Calculated properties

## CuBe2As2 (P-3m1)
DFT-LDA results
bulk modulus B: 102 GPa